DFT results

| crystal | space group | case | theory | remark | result |
|---|---|---|---|---|---|
| orthorhombic CaHOF | Pmn21, orthorhombic | - | r²SCAN | - | calculated bandgap 5.76 eV |
| hexagonal Nb2WCN2 | P-6m2, hexagonal | V_{C}^0, 24-atom supercell | OFR2 | - | density of electronic states g(E) within roughly 0.4 eV on either side of the Fermi level 0.377 states/eV per atom |
| orthorhombic CaMg2MnSe4 | Fmmm, orthorhombic | - | MS0 | - | largest local magnetic moment (spin contribution) 4.423 μ_B |
| cubic AgAuSn | F-43m, cubic | - | HSE06 | doubtful: it includes the strain energy of another functional's geometry | ΔE_f -0.05 eV atom⁻¹ |
| orthorhombic PbGe2Se3 | Cmcm, orthorhombic | - | HSE06 | - | ΔE_f -0.15 eV atom⁻¹ |
| RuPtP | - | (110)-oriented slab, around 8 angstroms thick, outermost platinum swapped out for gold | r²SCAN | - | density of electronic states g(E) within roughly 0.2 eV on either side of the Fermi level 0.537 states/eV per atom |
| monoclinic Cr3Mn3O8 | C2/m, monoclinic | Cr-site vanadium (site 1 of 2), on 1 of 6 sublattice sites | r²SCAN | not the ground state | total magnetic moment per cell 45 μ_B; largest local magnetic moment (spin contribution) 4.148 μ_B |
| monoclinic RhPoBr | C2/m, monoclinic | 2D slab, 3-layer-thick film | HSE12 | - | calculated bandgap 1.83 eV |
| trigonal VTaC2 | P3, trigonal | v_{V}^0 (6-fold site), 36-atom cell, chemical potentials of the pure elements | PBEsol | - | defect formation energy 5.46 eV |
| CuGaAl | P4/nmm | - | r²SCAN | - | cell length a 4.074 Å; c-axis lattice parameter 5.678 Å; volumetric mass density 5.646 g cm⁻³; average distance from each atom to its closest neighbor 2.480 Å; shortest interatomic distance 2.474 Å |
| tetragonal Hf2Co6B | P4/mmm, tetragonal | Hf-site vanadium, on 1 of 8 sublattice sites | r²SCAN | doubtful | cell length a 3.792 Å; c-axis lattice parameter 7.277 Å; avg. dopant–NN distance (12 neighbors) 2.572 Å; relative change in volume per atom -1.364 % |
| monoclinic Hf2Ta3VC6 | C2/m, monoclinic | - | PET-OMat-S (machine-learned potential) | - | Voigt–Reuss–Hill shear modulus 179.7 GPa; modulus of elasticity (Hill average) 440.4 GPa; ν_H 0.225; polycrystalline longitudinal sound velocity 6.366 km/s; v_t (polycrystal) 3.791 km/s; Debye characteristic temperature from elastic data 556.5 K |
| hexagonal YAlCO(11-20) surface | P63mc, hexagonal | 8.6 Å thick | r²SCAN | - | electron affinity χ 1.96 eV |
| Ca3Ag2Zn | P4/mmm | Zr substituting for Ca (next to 4 Ag and 4 Zn), 1 in 12 | LDA | - | density of electronic states g(E) within roughly 0.4 eV on either side of the Fermi level 0.653 states/eV per atom |
| rhombohedral Co3Ag3Cu | R3m, rhombohedral | - | PET-OMat-S (machine-learned potential) | - | lowest optical phonon frequency at Γ (imaginary shown as negative) 37.62 cm⁻¹ |
| rhombohedral Sb4Te3 | R-3m, rhombohedral | Pd_{Sb} (6-fold site), on 1 of 16 sublattice sites | PBEsol | - | substitution energy E_sub -0.08 eV |